According to r²SCAN on HSE06 geometries, a vacancy–Na defect pair (VO–NaZn) in wurtzite ZnO (charge 0, spin 1/2, about Cs symmetry, nucleus: Zn with 3 O at 1.93 Å, 3.36 Å from the atom with the most spin) (remark: this charge is never the stable one; the isotropic part lacks core polarization) has an isotropic ⁶⁷Zn hyperfine coupling a of 63.4 MHz and an axial ⁶⁷Zn hyperfine coupling b (A∥ = a + 2b) of 5.75 MHz. At the r²SCAN on HSE06 geometries level, a Li–Zn defect pair (Li_i–Zn_Si) in diamond cubic Si in Fd-3m, #227 (charge 0, spin 1/2, about C1 symmetry, nucleus: Zn with 4 Si at 2.31 to 2.50 Å and 1 Li at 2.38 Å, part of the defect, 2.5 Å from the atom with the most spin) (remark: probably depends on the cell's size; the isotropic part lacks core polarization) shows an isotropic ⁶⁷Zn hyperfine coupling a of -7.06 MHz and an axial ⁶⁷Zn hyperfine coupling b (A∥ = a + 2b) of 6.01 MHz. According to r²SCAN on HSE06 geometries, a Zn–Cl defect pair (ZnGa–ClO) in beta-Ga2O3 (charge +1, spin 1/2, on the Ga site with 4 O at a mean 1.84 Å and the O site with 3 Ga at a mean 1.91 Å, about C1 symmetry, nucleus: Zn with 3 O at 1.84 to 1.93 Å and 1 Cl at 2.31 Å, part of the defect, 1.93 Å from the atom with the most spin) (remark: the isotropic part lacks core polarization) has an isotropic ⁶⁷Zn hyperfine coupling a of -13.0 MHz and an axial ⁶⁷Zn hyperfine coupling b (A∥ = a + 2b) of -1.20 MHz.